Formula	Symmetry	Theory	Result
In2S	P31m	r2SCAN+rVV10	reflectance at 450 nm 53 %; reflectance at 550 nm 53 %; reflectance at 633 nm 55 %; reflectance at 650 nm 55 %
Mg₂Pt₂In	No. 15	r²SCAN	small-sphere absorption in water over the 400–700 nm range 18 μm²/μm³; small-sphere absorption in water over the 700–1350 nm range 6.0 μm²/μm³